Computed values

cubic perovskite MnSrO3 by DFT (r2SCAN) → epitaxial strain on nickel (001) at the optimal symmetry-conserving lattice match 8.2 %, smallest commensurate supercell area on Ni(001) with at most 2% strain 163 Å², epitaxial strain on Ni(001) (best simple symmetry-preserving lattice match) 8.2 %, misfit strain for the best simple lattice match to Ni(001) 8.2 %